Calculated properties

With transition-state theory on optB88-vdW//r2SCAN+rVV10 (no better than guessing on published processes), we obtain for the initial uptake of bis(cyclopentadienyl)dimethylhafnium with no inhibitor on bare ruthenium(0001) versus amorphous HfO$_{2}$, OH coverage 6.7 nm⁻² (precursor at 10 Pa) (remark: r2SCAN+rVV10 missed its lab check on sticking probabilities; first steps on ideal surfaces, not a film's selectivity; one patch of a glass that a learned potential made; this approach missed its lab check on selectivity; uptake on Ru(0001) may be too high) a log10 of the ratio of the uptake rate on Ru(0001) to that on HfO$_{2}$ at 250 °C of 2.5 and a log10 of the ratio of the uptake rate on Ru(0001) to that on HfO$_{2}$ at 350 °C of 3.1.